crystal; case; theory; remark; result
m-HfO2; calcium replacing hafnium paired with tungsten replacing hafnium, charge -2, spin 1, about C1 symmetry, nucleus: Hf with 7 O at 2.05 to 2.23 Å, 3.41 Å from the atom with the most spin; DD-PBE0 on HSE06 geometries; "hardly checked against measurements for such a metal; the isotropic part lacks core polarization"; "isotropic hyperfine coupling constant of ¹⁷⁷Hf 4.91 MHz; ¹⁷⁷Hf anisotropic hyperfine parameter b (A∥ = a + 2b) 0.16 MHz"
amorphous Ga-Zn oxide (Ga:Zn = 5:1); "O atom (bonded to 3 Ga; 3.75 Å from the defect) at interstitial H (charge -1; as H on metal; nearest metals Zn at 1.7 Å, Ga at 1.7 Å, Zn at 2.8 Å, Ga at 3.1 Å and Ga at 3.1 Å)"; r2SCAN meta-GGA; "not checked against measurements; a learned potential made the glass; usually not the lowest form at this charge; without the cell's charged background, about 0.2 eV higher per unit of positive charge; with the core hole its sign may differ"; "initial-state O 1s core-level shift (CLS) from the mean O binding energy in the defect-free film -0.04 eV; change in the atom's initial-state O 1s binding energy on introducing the defect -0.26 eV"
sphalerite-structure ZnO:(Na,In) with 16.7 at.% Na and 16.7 at.% In relative to all cations; fully relaxed, single Zn32Na8In8O48 SQS; HSE06 on r2SCAN+rVV10 geometries; not checked against measurements; energy difference from the wurtzite phase, E − E_wurtzite 9.0 meV per formula unit
rutile TiO2; chromium replacing titanium, charge -1, spin 3/2, about D2h symmetry, nucleus: Cr with 6 O at 1.98 to 2.00 Å, part of the defect and with the most spin; HSE06 hybrid DFT; "transition-metal guests' couplings missed their lab check; the orbital term is left out, and may be large"; "⁵³Cr isotropic HFCC a_iso 30.6 MHz; axial part (A∥ − A_iso)/2 of the ⁵³Cr hyperfine tensor 0.92 MHz"